DFT results

1. RuNb₃(010) surface (Immm), 9.0 Å thick: r2SCAN+SOC (remark: doubtful: it includes the strain energy of another functional's geometry) surface energy 2.43 J/m²
2. Hf4Ru5Sn (P4/mmm), (101) surface, 9.5 Å film: PBEsol surface energy 2.88 J/m²
3. Ca6O5F (C2/m), (010) surface, 10.1 Å film: r²SCAN surface energy 1.27 J/m²
4. SnHfO₄(010) surface (P2/c), 11.5 Å thick: PBEsol surface energy 1.52 J/m²
5. AuLiC₂(112̄0) surface (P6̄m2), 16.9 Å thick: HSE06 surface energy 0.24 J/m²
6. CoNiZn2 (Fm-3m), (110) surface, 8.0 Å film: PBEsol surface energy 1.94 J/m²
7. VNbC(010) surface (C2/m), 9.0 Å thick: HSE06 (remark: doubtful: it includes the strain energy of another functional's geometry) surface energy 3.17 J/m²
8. SrNi2Si2N (I4/mmm), (100) surface, 7.6 Å film: r²SCAN surface energy 1.51 J/m²